1. 4H-carborundum, O-B pair (O$_{\mathrm{i}}$–B$_{\mathrm{Si}}$), 4H polytype, charge state 0, C1 symmetry, close to Cs: HSE06 at r2SCAN's lattice O-B bond distance at the defect site 1.372 Å